[RPBE-D3//r²SCAN+rVV10] MoCl5 adsorbed on α-cristobalite SiO2(101) with 4.9 single silanols per nm², coverage 0.61 per nm², intact (remark: the same calculation in r2SCAN+rVV10 missed its lab check): adsorption energy, negative when adsorption is favourable = -0.71 eV